Calculated properties

Q: What does r²SCAN with semicore states give for an O atom (bonded to 2 Ga and 1 Zn at 1.83 to 1.93 Å) in amorphous InGaZnO₄ with a low mass density of 5.53 g cm⁻³ (defect-free quenched configuration #1) (remark: such values missed their lab check; a learned potential made the glass)?
A: The ¹⁷O quadrupolar coupling constant C_Q is 5.57 MHz.